{"compound": "cubic diamond (C)", "system": "Sn-vacancy pair (SnC–VC), charge -1, spin 1/2, about C2h symmetry, nucleus: C with 4 C at 1.52 to 1.55 Å, 2.4 Å from the atom with the most spin, mean of 4 alike", "method": "HSE", "principal ¹³C hyperfine value (smallest in size) [MHz]": 7.18, "principal ¹³C hyperfine value (middle in size) [MHz]": 7.29, "principal ¹³C hyperfine value (largest in size) [MHz]": 12.6, "core-polarization part of the isotropic ¹³C hyperfine coupling [MHz]": -1.72}
{"compound": "4H-CSi", "system": "Mg-Mg pair (MgSi–MgSi), 4H polytype, charge +1, spin 5/2, on the hexagonal site of Si and the quasi-cubic site of Si, about Cs symmetry, nucleus: C with 3 Si at 1.84 to 1.85 Å and 1 Mg at 2.11 Å, 3.26 Å from the atom with the most spin", "method": "HSE", "principal ¹³C hyperfine value (smallest in size) [MHz]": 1.92, "principal ¹³C hyperfine value (middle in size) [MHz]": 1.98, "principal ¹³C hyperfine value (largest in size) [MHz]": 19.4, "core-polarization part of the isotropic ¹³C hyperfine coupling [MHz]": -7.27}
{"compound": "cubic BN", "system": "C-C pair (CB–CN), charge +1, spin 1/2, about Cs symmetry, nucleus: C with 1 C at 1.50 Å and 3 N at 1.51 to 1.52 Å, part of the defect, 1.5 Å from the atom with the most spin", "method": "HSE", "principal ¹³C hyperfine value (smallest in size) [MHz]": -15.2, "principal ¹³C hyperfine value (middle in size) [MHz]": -17.3, "principal ¹³C hyperfine value (largest in size) [MHz]": -17.4, "core-polarization part of the isotropic ¹³C hyperfine coupling [MHz]": 1.81}
{"compound": "beta-Ga2O3", "space_group": "C2/m", "system": "C-Fe pair (CO–FeGa), charge +1, spin 2, on the Ga site with 6 O at a mean 2.00 Å and the O site with 3 Ga at a mean 1.87 Å, about Cs symmetry, nucleus: C with 1 O at 1.44 Å, 2 Ga at 1.99 Å and 1 Fe at 2.09 Å, part of the defect, 2.09 Å from the atom with the most spin", "method": "HSE", "remark": "may be spin-contaminated", "principal ¹³C hyperfine value (smallest in size) [MHz]": -0.85, "principal ¹³C hyperfine value (middle in size) [MHz]": -1.61, "principal ¹³C hyperfine value (largest in size) [MHz]": -30.4, "core-polarization part of the isotropic ¹³C hyperfine coupling [MHz]": 12.1}